Within r2SCAN ΔSCF on r2SCAN+rVV10 geometries, a C atom (bonded to H and 2 C) of intact adsorbed acetylacetone (enol) on dried a-SiO<sub>2</sub> slab with a free OH coverage of 1.4 nm⁻² and strained Si exposed at the surface (coverage 0.69 per nm²) (remark: not checked against measurements; one small patch, and a learned potential made the glass; the surface is metastable, as it has a lower form; at best metastable, as a reacted form is lower) is found to have a ΔE<sub>B</sub>(C 1s) relative to gas-phase acacH (C bonded to H and 2 C) of 0.96 eV, an initial-state part of the C 1s shift (relative to C bonded to H and 2 C in gaseous Hacac) of 1.77 eV and a final-state (screening) part of the C 1s shift (relative to C bonded to H and 2 C in gaseous Hacac) of -0.81 eV.